{"formula": "cubic Cd3 Hg1", "sg": "Pm-3m, No. 221", "xc": "G0W0 from r2SCAN", "G0W0 quasiparticle lifetime of electrons 2 eV above the Fermi level [fs]": 13.6, "G0W0 electron inelastic mean free path at 2 eV [nm]": 22.6, "G0W0 electron inelastic mean free path at 5 eV [nm]": 4.7, "quasihole lifetime at 2 eV from one-shot GW [fs]": 9.9, "inelastic mean free path (IMFP) of 2 eV holes from G₀W₀ [nm]": 13.4}
{"formula": "CsCl-type caesium hydride", "sg": "Pm-3m, No. 221", "xc": "r²SCAN", "computed energy band gap [eV]": 3.18, "lab value": "CsH (Fm-3m): band gap 4.4 eV (at zero pressure)"}
{"formula": "hexagonal B3 Ir1 Re6", "sg": "P6_3mc, No. 186", "xc": "HSE06", "computed energy band gap [eV]": 0.00}
{"formula": "LiGaTi2O6", "sg": "C2/m", "xc": "PBEsol", "modulus of rigidity [GPa]": 65, "elastic modulus (E) [GPa]": 165}
{"formula": "Li2Ga3AlAs2Te4", "sg": "Cm", "xc": "r2SCAN+rVV10", "magnetic moment per atom [μ_B/atom]": 0.00}
{"formula": "monoclinic Mg1 Te3", "sg": "P2_1/m, No. 11", "xc": "HSEsol", "computed Eg (direct) [eV]": 0.78, "ρ [g/cm³]": 5.64}
{"formula": "beta-tantalum oxide nitride (112)", "sg": "P2_1/c, No. 14", "xc": "r²SCAN", "surface energy γ [J m-2]": 1.69}
{"formula": "orthorhombic calcium ferrate(IV)", "case": "(100) facet", "xc": "r²SCAN", "work function [eV]": 5.80}
{"formula": "Hg2TeF5", "sg": "Fmm2", "xc": "r²SCAN", "optical transmission window width above the lowest-energy plasmon [eV]": 1.87, "width of the hyperbolic energy window [eV]": 2.85, "C*": 2, "CIELAB L*": 68, "a*": 0.00, "CIELAB yellow-blue coordinate b*": 2}
{"formula": "delafossite copper(I) aluminate", "sg": "R-3m, No. 166", "case": "temperature: 300", "xc": "Boltzmann equation in r2SCAN+U", "mean relative phonon linewidth at 300 K (BTE, r2SCAN+U) [%]": 1.94, "wave-like tunneling fraction of the lattice thermal conductivity at 300 K from the Boltzmann transport equation with r2SCAN+U [%]": 0.28}
{"formula": "orthorhombic Ga2 K1 Na1 Sb8", "sg": "Pmn2_1, No. 31", "case": "temperature: 300", "xc": "Boltzmann equation in r2SCAN+rVV10", "BTE-calculated mean phonon thermal conductivity κph at 300 K using the r²SCAN functional [W m⁻¹ K⁻¹]": 0.79, "minimum over directions of the lattice thermal conductivity κl at 300 K from r2SCAN Boltzmann transport [W m⁻¹ K⁻¹]": 0.37, "κL anisotropy (max/min) at 300 K from the r²SCAN phonon BTE": 4.33, "mean fractional phonon linewidth at T = 300 K from r²SCAN Boltzmann transport calculations [%]": 3.26, "proportion of κL due to wave-like phonon tunnelling at 300 K (Boltzmann equation, r2SCAN) [%]": 13.62}
{"formula": "rhombohedral Ga2 Hf1 Ir1 Li2 Nb1 Pt1", "sg": "R3m, No. 160", "xc": "HSE06 with spin-orbit coupling", "energy gap Eg from the HSE06 hybrid functional with spin–orbit interaction [eV]": 1.61, "valence-band-edge spin splitting calculated with HSE06 [meV]": 49, "linear-in-k spin-splitting parameter of the valence band edge from HSE06 [eV Å]": 0.35, "HSE06 Rashba fraction of the VBM spin texture [%]": 0.00, "CB-edge spin splitting Δc from HSE06 [meV]": 157, "valley splitting at the valence band maximum (HSE06) [meV]": 0.000}
{"formula": "rhombohedral I2 Mg1 Sb2", "sg": "R-3m, No. 166", "case": "carriers: electrons", "xc": "HSE06 with spin-orbit coupling where it matters, over all directions", "conduction-band effective mass [m₀]": 0.36}
{"formula": "monoclinic Ga4 O1 Se4", "sg": "Cm, No. 8", "xc": "r²SCAN", "ρ [g/cm³]": 4.66, "ΔE vs. competing phases [meV/atom]": 56, "cohesive energy (E_coh) [eV per atom]": 3.60}
{"formula": "Mg3SiB4", "sg": "P-6m2", "xc": "r²SCAN", "bulk modulus B [GPa]": 121}
{"formula": "PrRh2SbN", "sg": "Cmcm", "xc": "r2SCAN, from the optical spectrum", "ħω_p (Drude) [eV]": 3.00}
{"formula": "tetragonal C5 Ge1 Si4 (101)", "sg": "I-4, No. 82", "xc": "r²SCAN", "remark": "may be polar", "surface energy γ [J m-2]": 3.35}
{"formula": "monoclinic Al2 As4 Mg1 Si1", "sg": "Pc, No. 7", "xc": "r2SCANh", "ε(0)": 10.1}
{"formula": "Ba5Nb2O9", "sg": "I4/mmm", "xc": "r²SCAN", "ρ [g/cm³]": 6.28, "ΔE vs. competing phases [meV/atom]": 12, "cohesive energy (E_coh) [eV per atom]": 6.02, "electronic DOS g(EF) [per eV per atom]": 0.18}
{"formula": "tetragonal Ba2 H2 Mg1 O2", "sg": "I4/mmm, No. 139", "xc": "G0W0 from r2SCAN, before the exciton", "computed G0W0 band gap without excitonic effects [eV]": 5.14}
{"formula": "AgGaSi2As2P2", "sg": "C2", "case": "carriers: holes", "xc": "a thermal average over PBEsol's bands (fitted to HSE06's, with spin-orbit coupling)", "conductivity effective mass of holes from the HSE06 band structure [m₀]": 0.496}
{"formula": "Hf3CuBe2Ge3", "sg": "P-62m", "xc": "r²SCAN", "formation energy per atom [eV per atom]": -0.54}
{"formula": "orthorhombic Sc3 Y1", "sg": "Cmcm, No. 63", "xc": "PBEsol", "computed energy band gap [eV]": 0.00}
{"formula": "monoclinic Mo4 O15 Y2", "sg": "P2_1/c, No. 14", "xc": "AMSET without the carriers' screening of phonons (r2SCAN's bands fitted to HSE06's, with spin-orbit coupling)", "POP share of the total electron scattering rate at 900 K (pure crystal) [%]": 96, "ratio of the maximum n-type power factor along the best axis to the worst-axis power factor at the same carrier concentration (AMSET, 900 K)": 1.4, "maximum n-type power factor along the best axis at 900 K (AMSET) [μW/(cm K²)]": 0.1, "n-type electrical conductivity from AMSET at a carrier density of 10¹⁹ cm⁻³ and T = 900 K [S/cm]": 0.00, "μe (n = 10¹⁹ cm⁻³, 900 K, AMSET) [cm² V⁻¹ s⁻¹]": 0.0}